Computed values

| compound | space group | case | functional | remark | result |
|---|---|---|---|---|---|
| isolated Zn⁰–Rh⁰ atom pair | - | lowest electronic state found, relative to the separate atoms | scalar-relativistic CCSD(T) | not checked against measurements | V(r = 2.2 Å) -0.861 eV |
| gas-phase reaction Zr(N(CH3)2)4 + HOSiH2OSiH2OH → Zr(OSiH2OSiH2OH)(N(CH3)2)3 + HN(CH3)2 | - | second reactant: a molecular model of a pair of neighbouring silanols; surface modeled: silica | ωB97X-D3(BJ) | a species has a lower, rearranged form | ΔS_r(T = 298 K, P = 1 bar) -28.7 J/(mol K); ΔZPE of reaction 9.3 kJ mol⁻¹ |
| Ca2Zn3Sn6 intermetallic | Cmcm | r2SCAN structure, axes c < a < b | PBEsol + Boltzmann transport with a constant mean free path | the same calculation in r2SCAN missed its lab check; the mean Hall coefficient's sign depends on the scattering that is assumed | apparent carrier conc. n_Hall at 295 K (from magnitude of avg. R_H) 2.35 ×10²² cm⁻³; Hall-effect mobility at 295 K per nm of carrier mean free path 0.854 cm²/(V s) |
| Co(0001) with adsorbed CHCHCO | - | - | rev-vdW-DF2 | - | shortest C–Co bond length between adsorbate and surface 1.91 Å; shortest O–Co bond length between adsorbate and surface 1.99 Å; maximum C–H bond distance in the adsorbate 1.12 Å; r_max(C–C), adsorbate-internal bonds 1.44 Å; r(C–O) within the adsorbate 1.30 Å |
| single Zr atom on freestanding 1H-MoS2 monolayer with two adjacent S column vacancies (four S atoms missing) | - | - | RPBE on r²SCAN+rVV10 geometries | the same calculation in r2SCAN+rVV10 missed its lab check | relative energy of the permeation transition state (reference: isolated atom) -3.46 eV; energy relative to an adatom on the pristine sheet at the transition state for passing through -0.94 eV |
| AlN(10-10) slab with each top Al terminated by a single OH and each top N by a single H | - | surface O atom (bonded to H and Al, and to Hf of the adsorbate; donating an H bond to O; level with the adsorbate-free surface's top heavy atom) beside the adsorbed product of the step O-H* + Hf(NMe2)4 → O-Hf(NMe2)3* + HNMe2, coverage 1.08 per nm² | r²SCAN on r²SCAN+rVV10 geometries | the surface is metastable, as it has a lower form; the product may have lower forms | Bader effective charge of oxygen in the ground state -1.48 e; final-state partial charge on O from Bader analysis, including the charge of the core hole -0.89 e |
| bare Mo(110) | - | surface Mo atom (bonded to 2 H and 10 Mo, and to As of the adsorbate; 0.1 Å above the adsorbate-free surface's top heavy atom) beside reacted AsH3 (split into As (on Mo) and 3 × H (on Mo)), coverage 0.89 per nm² | r²SCAN ΔSCF on r²SCAN+rVV10 geometries | its lab check passed, but had no case like this; other products may be lower | Mo 3d5/2 BE (vs. E_F, one-point calibration to experiment) 227.94 eV; Mo 3d5/2 relative binding energy (substrate line set to zero) 0.04 eV; initial-state Mo 3d5/2 chemical shift referenced to the substrate signal 0.20 eV; final-state relaxation term in BE(Mo 3d5/2) − BE(substrate Mo 3d5/2) -0.16 eV |
| dissociative electron capture by NbO to give Nb + O⁻ in the gas phase | - | - | CCSD(T)//ωB97X-D3(BJ) | not checked against measurements; some of this molecule's thresholds have a large triples correction | thermodynamic threshold energy at 0 K 6.36 eV |
| amorphous 2:1:1 indium-gallium-zinc oxide | - | O atom (of a hydroxyl; neighbours Ga at 1.93 Å (which has 4 O), Zn at 2.01 Å (5 O), In at 2.30 Å (6 O); H at 0.974 Å; 0.97 Å from the defect) at interstitial H (charge -1; as a hydroxyl; nearest metals Ga at 2.3 Å, Zn at 2.5 Å, In at 2.7 Å, In at 2.8 Å and Zn at 2.8 Å) | LAK ΔSCF on r²SCAN geometries | a learned potential made the glass; it may ionize in a larger cell; metals trap two of the electrons, and in HSE06 such forms are almost never as stable as charge +1; includes a lasting rearrangement of the glass; without the cell's charged background, about 0.2 eV higher per unit of positive charge | O 1s XPS binding energy shift vs. the mean over O atoms in the defect-free film 2.37 eV |
| the gas-phase ligand exchange SiCl4 + SiH3N(CH3)2 → SiCl3N(CH3)2 + SiH3Cl | - | - | transition-state theory with Eckart tunneling on CCSD(T)//ωB97X-D3(BJ) | not checked against measurements; part of the path wasn't followed, so the barrier may be higher | log₁₀ of the second-order rate constant (cm³ molecule⁻¹ s⁻¹) in the infinite-pressure limit at 100 °C -26.7; log₁₀ of the second-order rate constant (cm³ molecule⁻¹ s⁻¹) in the infinite-pressure limit at 200 °C -24.4; log₁₀ of the second-order rate constant (cm³ molecule⁻¹ s⁻¹) in the infinite-pressure limit at 300 °C -22.9; log₁₀ of the second-order rate constant (cm³ molecule⁻¹ s⁻¹) in the infinite-pressure limit at 400 °C -21.8 |
| clean C54-TiSi2(001) | - | HfCl4 adsorbed on a full inhibitor layer of pyridine (bound by pyridine → C5H4N* + H*; 3.8 per nm²), 1.57 nm² cell, gas at 10 Pa | transition-state theory on rev-vdW-DF2//r²SCAN+rVV10 | not checked against measurements; the slab has a lower form; with estimated vibrations | log10 of the fractional coverage of physisorbed or chemisorbed intact molecules in equilibrium with the gas at 250 °C, not counting reactions -9.5 |
| a-Si3N4 with an areal density of 4.3 per nm² for NH2 and 4.3 per nm² for NH | - | tricarbonyl(trimethylenemethane)ruthenium adsorbed on a full inhibitor layer of dichlorodimethylsilane (bound by SiMe2Cl2 + H* → SiC2H6Cl* + HCl; 2.6 per nm²), less one molecule per cell,, 1.16 nm² cell, gas at 10 Pa | transition-state theory on rev-vdW-DF2//r²SCAN+rVV10 | not checked against measurements; one patch of a glass that a learned potential made; the slab has a lower form; with estimated vibrations | log10 of the fractional coverage of physisorbed or chemisorbed intact molecules in equilibrium with the gas at 250 °C, not counting reactions -9.4 |
| clean TiN (100) facet | - | reaction [C4H9S]* + WCl5 → Cl* + [C4H9S]WCl4 at a full inhibitor layer of butanethiol (bound by BuSH → C4H9S* + ½ H2; 5.6 per nm²), less one molecule per cell,, 1.78 nm² cell | optB88-vdW//r²SCAN+rVV10 | not checked against measurements; in the adsorbed product the ligand only bridges to the surface; other bonds change too; the reference layer relaxed to a lower form | reaction energy from the separated reactants to the adsorbed products -0.95 eV |
| B1 MgO | - | Y-for-Mg substitution, charge +1, no free-carrier scattering | r²SCAN + T-matrix and Boltzmann transport | this method missed its lab check on dopants that give free carriers; the defect's scattering is probably a little low | κ_L at 300 K with 1 × 10¹⁷ defects/cm³ 53.7 W/mK; lattice thermal conductivity at 300 K for a defect concentration of 1 × 10¹⁸ cm⁻³ 53.5 W/mK; lattice thermal conductivity at 300 K for a defect concentration of 1 × 10¹⁹ cm⁻³ 51.2 W/mK; κ_ph (T = 300 K, N_def = 1 × 10²⁰ cm⁻³) 39.7 W/mK; phononic thermal conductivity at 300 K with 1 × 10²¹ defects per cubic centimetre 19.7 W/mK |
| gas-phase dissociative ionization e⁻ + GeH(vinyl) → Ge(vinyl)⁺ + H + 2 e⁻ | - | - | B2GP-PLYP-D3(BJ)//ωB97X-D3(BJ) | not checked against measurements | thermodynamic threshold energy at 0 K 9.67 eV |
| gaseous Ge(OEt)⁻ | - | anion of: ethoxogermanium | ωB97M-V//ωB97X-D3(BJ) | - | multiplicity of the electronic ground state 3 |